## HF on clean Al(111), molecular adsorption, coverage 0.91 nm⁻²
r2SCAN+rVV10 results
shortest nonbonded distance from adsorbate H to surface Al: 2.87 Å
largest change in F-H bond length on adsorption: 0.013 Å

## H2 adsorbed on fluorinated α-Al2O3(0001), with 15.3 bridging F per nm², coverage 0.73 per nm², intact
r2SCAN+rVV10 results
shortest nonbonded distance from adsorbate H to surface Al: 3.49 Å
largest change in H-H bond length on adsorption: 0.001 Å